First-principles data

With rVV10, we obtain for a free-standing 2D crystal of AuInTe2 [#49] (1-layer slab) an electron affinity of 4.13 eV.

Calculations on the (1 1 0) surface plane of AgScZn2 [#225] (9.0-Å-thick slab) with HSE12s yield a work function of 3.89 eV.

With r²SCAN, we obtain for the Ni(Fe) defect (site 1 of 2) in Fe2K2O5Rb4 [#8] (1 of 4 replaced) a net spin moment of the cell of 2 μB and a largest spin moment on one atom of 3.249 μB.

Calculations on the Sn(Ga) defect (site 1 of 3) in Au3CuGa4Sr2 [#21] (1 of 12 replaced) with N12 yield a density of states within about 0.4 eV of the Fermi level of 0.438 states/eV per atom.